DFT results

Crystal; Case; Functional; Remark; Interatomic distance from the attacked Si center to the leaving-group C [Å]; Si–Cl distance (attacked atom to the molecule's Cl) [Å]; Internuclear distance r from the transferred H to the Cl of the attacking molecule [Å]; Leaving C–transferred H separation [Å]
a-SiC:H (42 at.% H, Si40C44H60); reaction Si-C + HCl → Si-Cl + H-C of one molecule with one Si-C bond, silicon–carbon bond of 1.88 Å taken as representative, attacked silicon with 4 C neighbours, leaving carbon bonded to 2 H and 2 Si at 107°, 108° and 111° to the bond, in the product; r²SCAN+rVV10; the glass is a bond-switching model; 3.39; 2.09; 2.63; 1.08